First-principles data

Within r²SCAN+U, Nb$_{3}$Mo(PO$_{4}$)$_{6}$ (R3) is found to have a niobium 4d occupation number per atom of 2.5, a centroid of the occupied Nb 4d PDOS (E$_{VBM}$ = 0) of -6.33 eV, a molybdenum 4d occupation number per atom of 4.0, a centroid of the occupied Mo 4d PDOS (E$_{VBM}$ = 0) of -2.45 eV, a phosphorus 3p occupation number per atom of 1.0 and a centroid of the occupied P 3p PDOS (E$_{VBM}$ = 0) of -6.86 eV. Ba$_{2}$MgFe$_{2}$B$_{2}$P$_{4}$O$_{18}$ (P$\bar{1}$) was studied in r²SCAN+U, where its formation enthalpy equals -2.72 eV per atom.